{"formula": "amorphous HfO2 with 6.7 OH groups/nm²", "case": "surface Hf atom (bonded to 6 O, and to F of the adsorbate; 3.8 Å below the adsorbate-free surface's top heavy atom) beside intact adsorbed HfF4, areal coverage of 0.84 per square nanometer", "xc": "r2SCAN ΔSCF on r2SCAN+rVV10 geometries", "remark": "its lab check passed, but had no case like this; one small patch, and a learned potential made the glass; its calibration, in a metal, may not carry over; less sure for a transition metal in a compound", "E_B(Hf 4f7/2) (adsorbate-free surface E_vac = 0, calibrated to one experimental line) [eV]": 20.47}